Formula	Space group	Case	Functional	Remark	Result	experiment
Au2AlSn	P-6m2, hexagonal	[0001] axis strained uniaxially by -0.75%	DFT-PBEsol	-	lowest zone-center optical phonon frequency (negative if imaginary) 46.69 cm⁻¹	-
YIn2GaN4	I4/mmm, tetragonal	-	MACE-MPA-0 (machine-learned potential)	-	lowest zone-center optical phonon frequency (negative if imaginary) -220.8 cm⁻¹	-
Ga3P2As	P3m1, trigonal	-	DFT-PBEsol	-	lowest zone-center optical phonon frequency (negative if imaginary) 60.00 cm⁻¹	-
HfZrO4	Cmmm	-2% biaxial strain in the (001) plane	DFT-PBEsol	-	lowest zone-center optical phonon frequency (negative if imaginary) 70.24 cm⁻¹; relative permittivity εr (electronic contribution, averaged over directions) 4.970; static refractive index n(0) averaged over directions 2.229	-
BaAlSiH	P3m1, trigonal	-	DFT-PBE	-	lowest zone-center optical phonon frequency (negative if imaginary) 137.9 cm⁻¹	-
HfMoO5	C2/m, monoclinic	-	DFT (r2SCAN)	-	lowest zone-center optical phonon frequency (negative if imaginary) 46.58 cm⁻¹	-
hcp Mg	-	-	DFT (LDA)	-	lowest zone-center optical phonon frequency (negative if imaginary) 132.9 cm⁻¹	-
rutile MgF2	P42/mnm	-	PBE+U	-	lowest zone-center optical phonon frequency (negative if imaginary) 90.96 cm⁻¹; relative permittivity εr (electronic contribution, averaged over directions) 1.971; static refractive index n(0) averaged over directions 1.404; Δn (ne − no) 0.012	electronic permittivity = 1.9 (rutile), refractive index = 1.385 (at 546 nm), size of the birefringence = 0.012 (single crystal, green light, optically positive)
Sc2BiAlO6	P-6m2, hexagonal	-	SevenNet-l3i5 (machine-learned potential)	-	lowest zone-center optical phonon frequency (negative if imaginary) -217.2 cm⁻¹	-
hexagonal Na3Sb	P63/mmc, hexagonal	under biaxial strain of +0.8% in the (0001) plane	DFT-PBE	-	lowest zone-center optical phonon frequency (negative if imaginary) 51.54 cm⁻¹	-
Ge2SSe	-	sheet	WC	-	lowest zone-center optical phonon frequency (negative if imaginary) 75.63 cm⁻¹	-
Pt2Ru3	I4/mmm	-	SevenNet-0 (machine-learned potential)	-	lowest zone-center optical phonon frequency (negative if imaginary) 27.51 cm⁻¹	-
AlPb2PS6	Fm-3m, cubic	-	DFT-PBEsol	-	lowest zone-center optical phonon frequency (negative if imaginary) -162.3 cm⁻¹	-
ordered GaSe0.5S0.5	-	2D slab, both in-plane lattice constants changed by -2%	DFT-PBEsol	-	lowest zone-center optical phonon frequency (negative if imaginary) 60.22 cm⁻¹	-
MgZn2PAs	P3m1, trigonal	-	PET-MAD-S 1.6 (machine-learned potential)	-	lowest zone-center optical phonon frequency (negative if imaginary) 83.58 cm⁻¹	-
Ge3As4	I-43d, cubic	under biaxial strain of +1.6% in the (001) plane, other dimensions fixed	DFT-PBEsol	-	lowest zone-center optical phonon frequency (negative if imaginary) 41.18 cm⁻¹	-
wurtzite InP	P63mc, hexagonal	-	DFT-PBE	-	lowest zone-center optical phonon frequency (negative if imaginary) 52.43 cm⁻¹	-
Li2SrTa2O7	I4/mmm	-1.2% biaxial strain in the (001) plane	DFT-PBE	-	lowest zone-center optical phonon frequency (negative if imaginary) 75.47 cm⁻¹	-
ZnZr2	I4/mmm	-	PET-OMat-S (machine-learned potential)	-	lowest zone-center optical phonon frequency (negative if imaginary) 139.4 cm⁻¹	-
Ni3Ag4	I4/mmm	-	MACE-MPA-0 (machine-learned potential)	-	lowest zone-center optical phonon frequency (negative if imaginary) 51.47 cm⁻¹	-
Ag3Sn	Pm-3m, cubic	-	DFT-PBEsol	-	lowest zone-center optical phonon frequency (negative if imaginary) 89.40 cm⁻¹	-
Ti2CrC2N	I4mm, tetragonal	-	PET-OMat-S (machine-learned potential)	-	lowest zone-center optical phonon frequency (negative if imaginary) 164.7 cm⁻¹	-
Mg3SnGe2Si2N8	P1, triclinic	-	PET-OMat-S (machine-learned potential)	-	lowest zone-center optical phonon frequency (negative if imaginary) 116.7 cm⁻¹	-
rock-salt TiC	Fm-3m	+0.75% biaxial strain in the (001) plane	GFN1-xTB (tight binding)	-	lowest zone-center optical phonon frequency (negative if imaginary) 355.8 cm⁻¹	-
beta-SnSe	Cmcm, orthorhombic	under biaxial strain of -1% in the (010) plane	rev-vdW-DF2	-	lowest zone-center optical phonon frequency (negative if imaginary) -32.18 cm⁻¹	-
Y3Al5N8	Cmm2, orthorhombic	-	PET-MAD-S 1.6+D3(BJ) (machine-learned potential)	-	lowest zone-center optical phonon frequency (negative if imaginary) -149.5 cm⁻¹	-
MoNb2N3	Immm, orthorhombic	-	MACE-MPA-0 (machine-learned potential)	-	lowest zone-center optical phonon frequency (negative if imaginary) -180.3 cm⁻¹	-
PrNi2Sb2	I4/mmm, tetragonal	-	PET-OMat-S (machine-learned potential)	not the ground state	lowest zone-center optical phonon frequency (negative if imaginary) -60.10 cm⁻¹	-
Ge2SiN4	Cc, monoclinic	[010] axis strained uniaxially by -2%	DFT (r2SCAN)	-	lowest zone-center optical phonon frequency (negative if imaginary) 171.9 cm⁻¹; relative permittivity εr (electronic contribution, averaged over directions) 4.940; static refractive index n(0) averaged over directions 2.223	-
CuAu-ordered InGaP2	P-4m2	-	PBE+D3(BJ)	-	lowest zone-center optical phonon frequency (negative if imaginary) 76.82 cm⁻¹	-
Pb2NbSnO6	P4/mmm, tetragonal	-	MACE-MPA-0 (machine-learned potential)	-	lowest zone-center optical phonon frequency (negative if imaginary) -83.15 cm⁻¹	-
SnSi2Ge3	I-4m2, tetragonal	under biaxial strain of +2% in the (001) plane	DFT-PBEsol	-	lowest zone-center optical phonon frequency (negative if imaginary) 59.88 cm⁻¹	-